[r²SCAN] O vacancy with 2 H added, near the interface between amorphous SiO2 and the amorphous InGaZnO4 beneath it (model 2), a-InGaZnO4 side of interface 1, d = 6.6 Å (remark: one site in one model; a nearby site is lower; a lower state of another sort isn't counted; a lower structure may be missing; the passivant doesn't stay bonded at the defect; includes a wider rearrangement of the stack; an unsure charge correction; not checked against measurements): E_bind (>0 if bound) with respect to 2 separate H_i at 5.0 Å inside a-InGaZnO4, E_F at the a-InGaZnO4 valence-band maximum = 3.15 eV